compound & space group & method & remark & mixing enthalpy with respect to R$\bar{3}$m Zr$_2$GaN and R$\bar{3}$m Zr$_2$AlN [meV atom⁻¹] \\
\hline
Zr$_6$AlGa$_2$N$_3$ & C2/m & r2SCAN+D3(BJ)-ATM+SOC & doubtful: it includes the strain energy of another functional's geometry & 4.292 \\